Computed values

Formula	Symmetry	Case	Method	Remark	Core-level V 2p binding-energy shift (relative to vanadium (V, which isn't a vacancy) on Si's site at charge +1) [eV]
4H-SiC	P63mc	vanadium (V, which isn't a vacancy) on Si's site next to interstitial H, 4H polytype, charge +2, on the Si site with 4 C at 1.88 to 1.89 Å, atom: V with 4 C at 1.89 to 2.06 Å, 1 H at 1.93 Å and 3 Si at 2.52 Å, part of the defect	PBEsol ΔSCF on r²SCAN geometries	such values missed their lab check, which had only other elements; less sure, as charge may have moved towards the hole	0.36